Simulation summary

compound & space group & case & method & remark & phonon frequency (below which 50% of the heat is carried) [THz] & phonon mean free path (below which 50% of the heat is carried) [nm] \\
\hline
zinc-blende aluminum antimonide & - & hydrogen substituting for antimony ($\mathrm{H_{Sb}}$), q = 0, H displaced into an interstitial–vacancy-like geometry, n$_{def}$ = 1 × 10²⁰ cm⁻³, T = 300 K, BTE-RTA & r2SCAN + T-matrix and Boltzmann transport & this method missed its lab check; rough, as an atom is too loosely held to be harmonic & 0.88 & 150 \\
wurtzite ZnO & P63mc & Cu on Zn's site, charge +1, 2 unpaired electrons, no free-carrier scattering, 1e20 defects/cm³, 300 K, relaxation-time approximation & PBEsol (partly with r2SCAN force constants) + T-matrix and Boltzmann transport & the same calculation in r2SCAN missed its lab check on dopants that give free carriers; the defect's scattering is probably a little low; leaves out scattering by the defect's spin or reorientation; the change in the bonds probably reaches beyond the atoms calculated; from a small supercell, whose images affect the defect strongly; sensitive to a small gap between the defect's levels & 2.0 & 110 \\
α-aluminum oxide & R$\bar{3}$c, rhombohedral & iron substituting for aluminum ($\mathrm{Fe_{Al}}$), charge state +1, 2 unpaired electrons, free-carrier scattering neglected, defect concentration 1 × 10²⁰ cm⁻³, T = 300 K, RTA & r2SCAN + T-matrix and Boltzmann transport & this method missed its lab check on dopants that give free carriers; the defect's scattering is probably a little low; leaves out scattering by the defect's spin or reorientation; the change in the bonds probably reaches beyond the atoms calculated & 4.6 & 58 \\
zinc-blende ZnSe & - & carbon substituting for zinc ($\mathrm{C_{Zn}}$), charge state 0, defect concentration 1×10²⁰ cm⁻³, T = 300 K, within the RTA & HSE06 (partly with r2SCAN force constants) + T-matrix and Boltzmann transport & the same calculation in r2SCAN missed its lab check; from a small supercell, whose images affect the defect strongly & 1.8 & 42 \\